{"formula": "Ti2FeNiSb2", "sg": "R3m, #160", "xc": "r²SCAN", "volume per atom [Å3/atom]": 17}
{"formula": "Bi4MgS7", "sg": "Cm", "xc": "HSE06", "calculated direct band gap [eV]": 1.79, "calculated band gap in the presence of spin-orbit coupling [eV]": 0.93, "calculated min. direct gap (incl. SOC) [eV]": 0.93}
{"formula": "C7H14Cl2O3", "sg": "Pmn2_1, #31", "xc": "r2SCAN with spin–orbit coupling", "valence-band spin splitting Δv [meV]": 0.00, "spin splitting ΔCB [meV]": 0.00}
{"formula": "MnPdAu", "sg": "Cm, #8", "xc": "r2SCAN with spin–orbit coupling", "anisotropy constant K [MJ/m³]": 1.52, "magnetic anisotropy energy (MAE) [meV per magnetic atom]": 0.45}
{"formula": "HfNi4P2", "sg": "P4_2/mnm, #136", "xc": "r²SCAN", "resistivity–mean free path product along the worst axis [×10⁻¹⁶ Ω m²]": 12.5}
{"formula": "RbAgHg2Br6", "sg": "C2/c, #15", "xc": "r2SCAN+rVV10", "calculated band gap Eg [eV]": 1.6}
{"formula": "Ti6NiC4", "sg": "Cmcm, #63", "xc": "r²SCAN", "small-sphere absorption in water over the 400–700 nm range [μm²/μm³]": 13, "small-sphere absorption in water over the 700–1350 nm range [μm²/μm³]": 6.1}
{"formula": "Sr3NiGa10", "sg": "Pmmm, #47", "xc": "r²SCAN", "small-sphere absorption in water over the 400–700 nm range [μm²/μm³]": 15, "small-sphere absorption in water over the 700–1350 nm range [μm²/μm³]": 6.5}